Computed values

Task: estimate the harmonic transition-state theory on rev-vdW-DF2 result for CH2NCH* → CH2N* + CH* on Si-terminated tetragonal WSi2(112) (remark: this method missed its lab check on barriers; the surface itself rearranges; the barrier may be too low, as DFT didn't follow the whole path).
Answer: log10 of the backward rate constant in site⁻¹ s⁻¹ at 300 °C and unit coverages -5.5

Q: What does harmonic transition-state theory on rev-vdW-DF2 give for the reaction Al(Me-amd)* → Al* + Me-amd* on Al/Co-terminated CoAl(110) (Me-amd: N,N'-dimethylacetamidinate) (remark: this method missed its lab check on barriers; a much lower path may exist; DFT didn't follow the whole path)?
A: The base-10 logarithm of the forward reaction rate constant in s⁻¹ at 200 °C is -4.2, the base-10 logarithm of the forward reaction rate constant in s⁻¹ at 300 °C is -1.6, the base-10 logarithm of the forward reaction rate constant in s⁻¹ at 400 °C is 0.1 and the log10 of the backward rate constant in site⁻¹ s⁻¹ at 300 °C and unit coverages is 5.7.

Q: What does transition-state theory on ωB97M-V//PBE0-D3(BJ) give for the gas-phase reaction SnH3(NEt2) → SnH3(NHEt) + C2H4 (remark: not checked against measurements)?
A: The decadic logarithm of k∞ in s⁻¹ at a temperature of 200 °C is -15.7, the decadic logarithm of k∞ in s⁻¹ at a temperature of 300 °C is -10.6 and the decadic logarithm of k∞ in s⁻¹ at a temperature of 400 °C is -7.0.

Q: What does rev-vdW-DF2 give for adsorbed Al(CH3) on Al/Sc-terminated Al3Sc(111)?
A: The shortest adsorbate-surface Al-Al bond length is 2.59 angstrom, the Al–C bond length in the adsorbate is 1.97 angstrom and the C–H bond length in the adsorbate is 1.10 angstrom.

Q: What does binary-encounter-Bethe (BEB) theory on Hartree-Fock orbitals with an ωB97M-V threshold give for gaseous P(SH)2 (name: bis(sulfanyl)phosphorus) (remark: not checked against measurements)?
A: The electron-impact total ionization cross section (TICS) at 8 eV is 0.0938 Å², the electron-impact total ionization cross section (TICS) at 10 eV is 0.454 Å², the electron-impact total ionization cross section (TICS) at 12 eV is 1.20 Å², the electron-impact total ionization cross section (TICS) at 15 eV is 2.88 Å², the electron-impact total ionization cross section (TICS) at 20 eV is 5.73 Å² and the electron-impact total ionization cross section (TICS) at 30 eV is 9.19 Å².

Q: What does rev-vdW-DF2 give for SiHF3* → SiHF2* + F* on the Si-terminated Mo3Si(110) surface?
A: The Si-F bond length in the transition state (breaking bond) is 2.63 angstrom, the magnitude of the imaginary frequency at the transition state in the rigid-slab approximation is 54 1/cm, the q_ads(TS), net Bader charge is -1.03 e and the zero-point energy contribution to the forward activation barrier is -0.04 eV.

Task: estimate the PBEsol ΔSCF on r²SCAN+rVV10 geometries result for a Si atom (in C3H9Si; bonded to 3 C, and to N of the surface) of the adsorbed product of the step N-H* + SiMe3(NMe2) → N-SiMe3* + HNMe2 on β-Si3N4(10-10) with 4.5 NH2 and 4.5 NH per nm² (coverage 0.76 per nm²) (remark: its lab check passed, but had no case like this; the product may have lower forms).
Answer: Si 2p3/2 binding energy (referenced to the vacuum level of the adsorbate-free surface, calibrated to one measured line) 105.03 eV and Si 2p3/2 chemical shift referenced to the substrate's own Si 2p3/2 line -0.42 eV

Task: estimate the B2GP-PLYP-D3(BJ)//ωB97X-D3(BJ) result for the gas-phase DEA pathway from Ru(PF3)4 to the fragment anion PF3⁻ and its neutral counterpart Ru(PF3)3 (remark: not checked against measurements; a ground state's spin is unsure).
Answer: thermodynamic energy threshold E_thr at 0 K 2.36 eV